Compound	Symmetry	Theory	Remark	Mixing energy relative to BN and AlN in the P-6m2 structure [meV atom⁻¹]
AlBN2	Amm2, orthorhombic	DFT (LDA)	doubtful: the cell and its end members may not have kept one structure	211.4